First-principles data

compound, theory, remark, result
GeTeSe glass (atomic ratio Ge:Te:Se = 23:9:68), r²SCAN+rVV10, a learned potential made the glass, Born effective charge averaged over Ge atoms 2.38 e; Born effective charge averaged over Se atoms -0.89 e; Born effective charge averaged over Te atoms 0.63 e
"Ta–Si–Hf–Al–O glass (13 at.% Ta, 8.9 at.% Si, 6.7 at.% Hf, 3.2 at.% Al and 68.3 at.% O)", DFT-r2SCAN, a learned potential made the glass, static dielectric constant 11.361
amorphous Hf51Al49 oxynitride with 36% N, r²SCAN+rVV10, a learned potential made the glass; this method failed its lab check; its conductivities tend to be low, κ_AF(600 K) 1.03 W m-1 K-1
amorphous Si61Y39 oxynitride with 29% N, r²SCAN+rVV10, a learned potential made the glass; this method failed its lab check; its conductivities tend to be low, κ_AF(100 K) 0.398 W m-1 K-1; κ_AF(150 K) 0.553 W m-1 K-1; κ_AF(200 K) 0.661 W m-1 K-1; κ_AF(250 K) 0.739 W m-1 K-1; κ_AF(400 K) 0.875 W m-1 K-1; κ_AF(500 K) 0.922 W m-1 K-1
amorphous Ti63Nb30Ta7 oxide, r²SCAN+rVV10, a learned potential made the glass, mass density ρ_m 4.62 g cm⁻³
"BCN glass (atomic ratio B:C:N = 55:33:12, 3.109 g/cm3)", r²SCAN+rVV10, a learned potential made the glass, Young's modulus 583.750 GPa; average coordination number 4.483; average bond length 1.613 Å; energy of formation from the elements 0.166 eV/atom; pressure P 28.934 GPa
amorphous B70Si16Al14 oxide, r²SCAN+rVV10, a learned potential made the glass; the cells have voids, Born effective charge averaged over Al atoms 2.69 e; Born effective charge averaged over B atoms 2.26 e; Born effective charge averaged over O atoms -1.57 e; Born effective charge averaged over Si atoms 3.23 e
"Pb–Bi–Ba–Te–O glass (21.7 at.% Pb, 8.7 at.% Bi, 4.3 at.% Ba, 8.7 at.% Te and 56.5 at.% O)", r²SCAN+rVV10, a learned potential made the glass; this method failed its lab check; its conductivities tend to be low, κ_AF(600 K) 0.333 W m-1 K-1
"Zn–Hf–Mg–O glass (22.2 at.% Zn, 11.1 at.% Hf, 11.1 at.% Mg and 55.6 at.% O)", r²SCAN+rVV10, a learned potential made the glass, minimum thermal conductivity κ_min at 300 K from the Cahill model 0.94 W m-1 K-1; Cahill-Pohl minimum thermal conductivity at high temperature 1.1 W m-1 K-1; longitudinal sound velocity 4.99 km/s; shear-wave velocity V_S 2.53 km/s
amorphous C40Si36N24 at 2.122 g/cm³, r²SCAN+rVV10, a learned potential made the glass, harmonic vibrational heat capacity per unit mass at 100 K 0.218 J/g·K; harmonic vibrational heat capacity per unit mass at 150 K 0.393 J/g·K; harmonic vibrational heat capacity per unit mass at 200 K 0.551 J/g·K; harmonic vibrational heat capacity per unit mass at 250 K 0.683 J/g·K; harmonic vibrational heat capacity per unit mass at 300 K 0.792 J/g·K; harmonic vibrational heat capacity per unit mass at 400 K 0.951 J/g·K
"Sn–Ga–Al–O glass (20.8 at.% Sn, 7.9 at.% Ga, 7.2 at.% Al and 64.2 at.% O)", r²SCAN+rVV10, a learned potential made the glass, harmonic vibrational heat capacity per unit mass at 100 K 0.166 J/g·K; harmonic vibrational heat capacity per unit mass at 150 K 0.257 J/g·K; harmonic vibrational heat capacity per unit mass at 200 K 0.330 J/g·K; harmonic vibrational heat capacity per unit mass at 250 K 0.387 J/g·K; harmonic vibrational heat capacity per unit mass at 300 K 0.430 J/g·K; harmonic vibrational heat capacity per unit mass at 400 K 0.485 J/g·K
"Si–Ge–Ti–Ba–O glass (17 at.% Si, 7.5 at.% Ge, 7.5 at.% Ti, 2 at.% Ba and 66 at.% O)", r²SCAN+rVV10, a learned potential made the glass, harmonic vibrational heat capacity per unit mass at 500 K 0.757 J/g·K; harmonic vibrational heat capacity per unit mass at 600 K 0.798 J/g·K
"Mg–Si–O–N glass (21.2 at.% Mg, 21.2 at.% Si, 46.2 at.% O and 11.5 at.% N)", DFT-r2SCAN, a learned potential made the glass, static dielectric constant 8.159
glassy FeCoB (atomic ratio Fe:Co:B = 41:36:23), DFT-r2SCAN, a learned potential made the glass, dens. 7.732 g cm⁻³; average coordination number 12.195; average bond length 2.428 Å; energy of formation from the elements -0.004 eV/atom
amorphous B37Si37Al26 oxide, r²SCAN+rVV10, a learned potential made the glass, Born effective charge averaged over Al atoms 2.68 e; Born effective charge averaged over B atoms 2.19 e; Born effective charge averaged over O atoms -1.60 e; Born effective charge averaged over Si atoms 3.19 e
"Si–Ca–La–Al–O–N glass (21 at.% Si, 9.7 at.% Ca, 8.4 at.% La, 2.9 at.% Al, 36.5 at.% O and 21.5 at.% N)", r²SCAN+rVV10, a learned potential made the glass, dens. 3.797 g cm⁻³; Young's modulus 104.111 GPa; ⟨CN_cation⟩ 5.083; average bond length 2.138 Å; energy of formation from the elements -2.550 eV/atom